Calculated properties

When N on O's site in amorphous InGaZnO4 (cooled at 270 K/ps) (at an O site originally bonded to Ga at 1.88 Å, In at 2.08 Å, Zn at 2.28 Å, In at 2.36 Å) is calculated with HSE (remark: a learned potential made the glass; not checked against measurements, and a related check on crystals missed; one site in one model), the reaction energy of filling the O vacancy (negative if favourable) (from ½N2, charge 0 when empty and -1 when filled, Fermi level at the conduction band minimum) is 0.55 eV and the reaction energy of filling the O vacancy (negative if favourable) (from ½N2, charge +2 when empty and -1 when filled, Fermi level at the conduction band minimum) is 0.01 eV.

When substitutional Cl on the O site in amorphous Ga-Zn-O (Ga:Zn = 1:1) (O site, originally CN = 3 with r(O–Ga) = 1.83, 1.88 Å and r(O–Zn) = 1.99 Å) is calculated with DD-PBE0 (remark: a learned potential made the glass; not checked against measurements; one site in one model; includes a lasting rearrangement of the glass), the reaction energy of filling the O vacancy (negative if favourable) (from ½Cl2, charge 0 when empty and +1 when filled, Fermi level at the conduction band minimum) is -1.15 eV and the reaction energy of filling the O vacancy (negative if favourable) (from ½Cl2, charge +2 when empty and +1 when filled, Fermi level at the conduction band minimum) is -3.54 eV.

When substitutional Cl on the O site in amorphous In-Zn-O (In:Zn = 2:1) (site-averaged) is calculated with DD-PBE0 (remark: a learned potential made the glass; not checked against measurements), the reaction energy of filling the O vacancy (negative if favourable) (from ½Cl2, charge +2 when empty and +1 when filled, Fermi level at the conduction band minimum) is -1.58 eV.

We ran HSE on Cl on O's site in amorphous Ga2O3 (mean over sites) (remark: a learned potential made the glass; not checked against measurements) and found that its reaction energy of filling the O vacancy (negative if favourable) (from ½Cl2, charge 0 when empty and +1 when filled, Fermi level at the conduction band minimum) is -0.29 eV and its reaction energy of filling the O vacancy (negative if favourable) (from ½Cl2, charge +2 when empty and +1 when filled, Fermi level at the conduction band minimum) is -2.23 eV.

We ran HSE06 (relaxed in HSE06) on substitutional N at the O site in a-InGaZnO with In:Ga:Zn = 3:2:1 (O site, originally CN = 3 with r(O–Ga) = 1.85, 1.88 Å and r(O–In) = 2.20 Å) (remark: a learned potential made the glass; not checked against measurements, and a related check on crystals missed; one site in one model) and found that its reaction energy of filling the O vacancy (negative if favourable) (from ½N2, charge 0 when empty and -1 when filled, Fermi level at the conduction band minimum) is 0.09 eV and its reaction energy of filling the O vacancy (negative if favourable) (from ½N2, charge +2 when empty and -1 when filled, Fermi level at the conduction band minimum) is 0.73 eV.

We ran HSE06 (relaxed in HSE06) on substitutional Cl on the O site in amorphous Ga-Zn-O (Ga:Zn = 1:5) (site-averaged) (remark: a learned potential made the glass; not checked against measurements) and found that its reaction energy of filling the O vacancy (negative if favourable) (from ½Cl2, charge 0 when empty and +1 when filled, Fermi level at the conduction band minimum) is -1.45 eV and its reaction energy of filling the O vacancy (negative if favourable) (from ½Cl2, charge +2 when empty and +1 when filled, Fermi level at the conduction band minimum) is -2.45 eV.

We ran HSE on substitutional F at the O site in a-InGaZnO with In:Ga:Zn = 1:2:1 (O site, originally CN = 3 with r(O–Ga) = 1.84, 1.87 Å and r(O–Zn) = 2.33 Å) (remark: a learned potential made the glass; not checked against measurements; one site in one model) and found that its reaction energy of filling the O vacancy (negative if favourable) (from ½F2, charge 0 when empty and +1 when filled, Fermi level at the conduction band minimum) is -4.51 eV and its reaction energy of filling the O vacancy (negative if favourable) (from ½F2, charge +2 when empty and +1 when filled, Fermi level at the conduction band minimum) is -4.65 eV.

When substitutional N at the O site in a-InGaZnO with In:Ga:Zn = 2:1:3 (threefold O site in the pristine host, with Zn at 1.89 Å and In at 2.05 and 2.12 Å) is calculated with HISS (remark: a learned potential made the glass; not checked against measurements, and a related check on crystals missed; one site in one model), the reaction energy of filling the O vacancy (negative if favourable) (from ½N2, charge 0 when empty and -1 when filled, Fermi level at the conduction band minimum) is 0.86 eV and the reaction energy of filling the O vacancy (negative if favourable) (from ½N2, charge +2 when empty and -1 when filled, Fermi level at the conduction band minimum) is 0.64 eV.